Calculated properties

| formula | space group | system | functional | result |
|---|---|---|---|---|
| GaGeO$_{3}$ | P-31m | - | r²SCANh | calculated smallest valence-to-conduction band separation at the same k-point 4.03 eV; calculated E$_{g}$ (with SOC) 3.92 eV; crystal density 5.13 g/cm³; energy relative to the most stable decomposition products 45 meV/atom |
| Ag$_{2}$In$_{2}$SiSe$_{6}$ | Cc | - | r²SCAN+rVV10 | highest principal lattice thermal conductivity (LTC) at room temperature from an r2SCAN phonon BTE calculation 0.69 W m⁻¹ K⁻¹ |
| AgGaGeSe4 | I-4 | - | r²SCANh | magnetic moment per atom 0.0 Bohr magnetons per atom |
| CaB$_{2}$C$_{2}$ | I4/mcm | - | r2SCAN | G 103 GPa; Young's modulus E 249 GPa |
| A15 Mo$_{3}$Sn | - | - | r²SCAN, Reuss's bound at 300 K | B$_{R}$ (300 K, r2SCAN) 223.4 GPa |
| Zr3TlO | Cmcm | (130) surface | r2SCAN | WF 3.8 eV |
| TiV$_{2}$O$_{7}$ | Pa-3 | gap: G0W0, wavelength: 248, period: 100, width: 30, height: 150 | r²SCAN with the gap of G0W0@r²SCAN, with independent particles | film n at 248 nm 2.62; Im(ñ) of the film at 248 nm 1.26 |
| SrSn$_{3}$S$_{4}$ | R3m | carriers: holes | PBEsol, with HSE06's band energies | acoustic-phonon contribution to the hole resistivity, to the nearest 5% 5 %; valence-band DOS mass m*$_{DOS}$ based on HSE06 band energies 0.35 m_0 |
| akimotoite (magnesium metasilicate) | R-3 | temperature: 300, mass of: Si, mass: 300.0 | Boltzmann equation in r²SCAN, with Si's mass set to 300 | off-diagonal share of the phonon thermal conductivity at room temperature from r2SCAN Boltzmann transport with one atomic species assigned a different mass 1.98 %; four-phonon scattering fraction for heat-carrying modes at room temperature from the Boltzmann transport equation with r2SCAN and an altered atomic mass for one element 2.1 %; mean free path Λ$_{50}$ at which the normalized cumulative κ$_{lat}$ reaches 0.5 (r²SCAN BTE, one element's mass modified, T = 300 K) 122.2 nm; lattice thermal conductivity along the a axis at room temperature from the Boltzmann transport equation in r2SCAN with the atomic mass of one element changed 18.49 W m⁻¹ K⁻¹; r2SCAN lattice thermal conductivity κ$_{lat}$ in the b direction at room temperature from the Boltzmann transport equation with one element's mass altered 18.49 W m⁻¹ K⁻¹; c-axis lattice thermal conductivity at room temperature from the Boltzmann transport equation in r2SCAN with the atomic mass of one element altered 13.07 W m⁻¹ K⁻¹ |
| ordered PbSe$_{0.5}$S$_{0.5}$ | R-3m | (11-26) surface | r²SCAN+rVV10 | surface energy σ 0.5 J/m² |
| K$_{3}$Pd$_{2}$O$_{4}$ | Cmcm | (1 3 0) surface | r2SCAN | WF 3.4 eV |
| CuAl3Sb2Se2 | P-4m2 | - | r2SCAN | calculated E$_{gap}$ 0.8 eV |
| LaMg$_{2}$Bi$_{2}$ | P-3m1 | - | r2SCAN | crystal density 6.51 g/cm³; energy relative to the most stable decomposition products 51 meV/atom; E$_{coh}$ 3.03 eV/atom; density of states at the Fermi energy 0.52 per eV per atom |
| Li2SnSe3 | Cc | - | r²SCAN+rVV10 | bulk modulus B 30 GPa |
| HfMoAl6 | P4/mmm | - | r²SCAN with spin-orbit coupling | E$_{inv}$ (r2SCAN, negative for inverted bands) -2.41 eV |
| In$_{2}$MoO$_{6}$ | P4$_{2}$/mnm | - | r2SCAN | magnetic moment per atom 0.0 Bohr magnetons per atom |
| BiSc$_{3}$Te$_{2}$ | Immm | - | r²SCAN+rVV10 | volume 26 Å³ per atom |
| Mg$_{2}$GaSbN$_{4}$ | Pmn2$_{1}$ | - | Boltzmann equation in the hybrid HSE06 | wave-like tunneling fraction of κ$_{L}$ at room temperature from the Boltzmann transport equation with HSE06 0.32 %; highest-to-lowest directional ratio of lattice thermal conductivity κ$_{l}$ at room temperature obtained by solving the BTE with HSE06 1.55; smallest principal value of the lattice thermal conductivity tensor at room temperature (HSE06) 49.92 W m⁻¹ K⁻¹; average phonon linewidth as a percentage of frequency at room temperature from a BTE calculation at the HSE06 level 0.43 %; direction-averaged lattice thermal conductivity κ$_{lat}$ at room temperature from the HSE06 phonon BTE 63.73 W m⁻¹ K⁻¹ |
| Ruddlesden–Popper Sr3V2O7 | I4/mmm | gap: own, wavelength: 248, period: 100, width: 30, height: 150 | Meep, on r²SCAN+U | extinction ratio of the wire-grid polarizer at 248 nm 19.5 dB; transmittance of the wire-grid polarizer at 248 nm 49 % |
| Bi$_{2}$Sb$_{2}$Te$_{3}$Se$_{3}$ | R3m | - | HSE06 | calculated E$_{gap}$ 0.5 eV |
| CaZrN$_{2}$ | R-3m | - | HSE06 | calculated E$_{gap}$ 1.4 eV |
| NiRu3Ga4 | Pmmm | - | r²SCAN+rVV10 | volume 13 Å³ per atom |
| Ba$_{3}$Mo$_{2}$O$_{7}$ | I4/mmm | - | HSEsol | ΔE$_{f}$ -2.6 eV/atom |
| rubidium iodate | R3m | (11-20) surface | r²SCAN+rVV10 | ionisation energy 6.3 eV |